1. a-HfO2 with an OH site density of 6.7 sites/nm², H2 adsorbed on a full inhibitor layer of acetylacetone (enol) (bound by Hacac + OH* → C5H7O2* + H2O; 3.3 per nm²), 1.19 nm² surface unit cell: r²SCAN+rVV10 (remark: one patch of a glass that a learned potential made) adsorption-induced change in cell dipole moment, positive with the positive end outward 0.01 e Å, ZPE correction to the adsorption energy 0.09 eV, entropy change on adsorption (harmonic approximation, 250 °C, 1 bar) -92 J/(mol K)
2. TiN(111), with a full layer of O in the places of the next N, and H on one O in three, (cyclopentadienyl)trimethoxohafnium adsorbed, 0.93 nm² cell: r²SCAN+rVV10 (remark: crowded by its periodic images) adsorption-induced change in cell dipole moment, positive with the positive end outward 0.25 e Å, adsorbate-induced work function shift -0.50 eV, ZPE correction to the adsorption energy 0.00 eV, entropy change on adsorption (harmonic approximation, 250 °C, 1 bar) -271 J/(mol K)
3. pristine Ru(0001), methanesulfonic acid adsorbed, 1.01 nm² surface unit cell: r²SCAN+rVV10 (remark: a lower, reacted state exists) adsorption-induced change in cell dipole moment, positive with the positive end outward 0.89 e Å, adsorbate-induced work function shift -1.61 eV, ZPE correction to the adsorption energy -0.04 eV
4. pristine W(110), dicarbonyl(cyclopentadienyl)cobalt adsorbed, 1.13 nm² surface unit cell: r²SCAN+rVV10 (remark: the adsorbed molecule has a nearly broken bond) adsorption-induced change in cell dipole moment, positive with the positive end outward 0.33 e Å, adsorbate-induced work function shift -0.53 eV, ZPE correction to the adsorption energy -0.23 eV, entropy change on adsorption (harmonic approximation, 250 °C, 1 bar) -231 J/(mol K)
5. amorphous Si3N4 with 4.3 NH2 and 4.3 NH per nm², SiCl4 adsorbed, 1.16 nm² cell: r²SCAN+rVV10 (remark: includes a surface proton's move; one patch of a glass that a learned potential made; the slab has a lower form) adsorption-induced change in cell dipole moment, positive with the positive end outward -1.10 e Å, ZPE correction to the adsorption energy 0.08 eV, entropy change on adsorption (harmonic approximation, 250 °C, 1 bar) -169 J/(mol K)
6. amorphous Al2O3 with an OH density of 7.2 per nm², holding the product of O-H* + WF6 → O-WF5* + HF, H2 adsorbed, 1.11 nm² surface unit cell: r²SCAN+rVV10 (remark: one patch of a glass that a learned potential made; the precursor's own reaction is doubtful; the slab has a lower form) adsorption-induced change in cell dipole moment, positive with the positive end outward 0.01 e Å, ZPE correction to the adsorption energy 0.08 eV, entropy change on adsorption (harmonic approximation, 250 °C, 1 bar) -91 J/(mol K)
7. methyl-functionalized amorphous SiO2 (model of SiOCH) with 2.8 Si-CH3/nm² and 1.4 OH/nm², methanethiol adsorbed, 1.45 nm² surface unit cell: r²SCAN+rVV10 (remark: one patch of a glass that a learned potential made; the slab may have a lower form) adsorption-induced change in cell dipole moment, positive with the positive end outward 0.02 e Å, ZPE correction to the adsorption energy 0.04 eV, entropy change on adsorption (harmonic approximation, 250 °C, 1 bar) -139 J/(mol K)
8. bare Mo(110), tricarbonyl(1,3-cyclohexadiene)ruthenium adsorbed, 1.12 nm² cell: r²SCAN+rVV10 adsorption-induced change in cell dipole moment, positive with the positive end outward 0.41 e Å, adsorbate-induced work function shift -0.70 eV, ZPE correction to the adsorption energy -0.08 eV, entropy change on adsorption (harmonic approximation, 250 °C, 1 bar) -258 J/(mol K)